At the r2SCAN+rVV10 level, a Mo atom (bonded to 4 N, and to N of the surface) of intact adsorbed Mo(NMe2)4 on a-Si3N4 surface at coverages of 4.3 nm⁻² for NH2 and 4.3 nm⁻² for NH (adsorption density 0.86 nm⁻²) (remark: one small patch, and a learned potential made the glass; the surface is metastable, as it has a lower form; partly dissociated, with a bond stretched by over 18%; a bond of the surface opens) shows a shortest bond length Mo-N of 1.92 Å, a longest bond length Mo-N of 2.30 Å, a bond length Mo-N (to the surface) of 2.33 Å and a height above the adsorbate-free surface's top heavy atom of 1.5 Å.